Computed values

When the removal of one surface atom as Ge(g) on Ge(100)-(2×1), with one H on each dimer atom, after adsorbing 3.1 O per nm² (1.28 nm² cell) is calculated with HSE06//r2SCAN+rVV10 (remark: not checked against measurements; a rebuilt layer, which a real surface needn't reach; an upper bound), the energy required for removal at the least strongly held site found, any ligands being taken from the surface is 4.43 eV.